Computed values

formula  symmetry  functional  result
IrNi$_2$S$_4$  Imma, #74  r2SCAN meta-GGA  Bader partial charge averaged over Ni sites 0.67 e; Bader partial charge averaged over Ir sites 0.63 e; Bader partial charge averaged over S sites -0.49 e
IrLa$_2$O$_6$Zn  R$\bar{3}$, #148  r2SCAN meta-GGA  Bader partial charge averaged over La sites 2.15 e; Bader partial charge averaged over Zn sites 1.39 e; Bader partial charge averaged over Ir sites 1.68 e; Bader partial charge averaged over O sites -1.23 e
As$_2$HfTi  P$\bar{3}$m1, #164  r2SCAN meta-GGA  Bader partial charge averaged over Hf sites 1.69 e; Bader partial charge averaged over Ti sites 1.45 e; Bader partial charge averaged over As sites -1.57 e
Al$_9$Mn$_2$  P2$_1$/c, #14  r2SCAN meta-GGA  Bader partial charge averaged over Mn sites -3.04 e; Bader partial charge averaged over Al sites 0.67 e
AgZn4Al2  R-3m  r2SCAN meta-GGA  Bader partial charge averaged over Ag sites -0.17 e; Bader partial charge averaged over Zn sites -0.10 e; Bader partial charge averaged over Al sites 0.28 e
AcCs$_5$O$_4$  C2/m, #12  r2SCAN+rVV10  Bader partial charge averaged over Cs sites 0.72 e; Bader partial charge averaged over Ac sites 2.17 e; Bader partial charge averaged over O sites -1.45 e
Cs8In2O7  P21/c  r2SCAN+rVV10  Bader partial charge averaged over Cs sites 0.78 e; Bader partial charge averaged over In sites 1.68 e; Bader partial charge averaged over O sites -1.38 e
Cu$_2$LaO$_4$Sb$_2$Te$_2$  I4/mmm, #139  r2SCAN+rVV10  Bader partial charge averaged over La sites 2.16 e; Bader partial charge averaged over Cu sites 0.21 e; Bader partial charge averaged over Sb sites 1.78 e; Bader partial charge averaged over O sites -1.33 e; Bader partial charge averaged over Te sites -0.42 e
Al$_6$HfV  P4/mmm, #123  r2SCAN meta-GGA  Bader partial charge averaged over Hf sites 0.66 e; Bader partial charge averaged over V sites 0.06 e; Bader partial charge averaged over Al sites -0.12 e
Cr$_5$MnSi$_2$  P$\bar{4}$m2, #115  r2SCAN meta-GGA  Bader partial charge averaged over Cr sites 0.35 e; Bader partial charge averaged over Mn sites 0.04 e; Bader partial charge averaged over Si sites -0.89 e
ScRhGa  Pnma  r2SCAN meta-GGA  Bader partial charge averaged over Sc sites 1.60 e; Bader partial charge averaged over Rh sites -1.42 e; Bader partial charge averaged over Ga sites -0.18 e
OTi$_3$  Cmmm, #65  r2SCAN meta-GGA  Bader partial charge averaged over Ti sites 0.50 e; Bader partial charge averaged over O sites -1.49 e